{"compound": "gaseous CoCp(NCMe)⁺", "system": "quartet, rearranged, cation of: (acetonitrile)(cyclopentadienyl)cobalt", "method": "PBE0-D3(BJ)//ωB97X-D3(BJ)", "remark": "the doublet is spin-contaminated, so the true gap may differ much", "electronic energy of the doublet relative to the quartet [eV]": 0.51}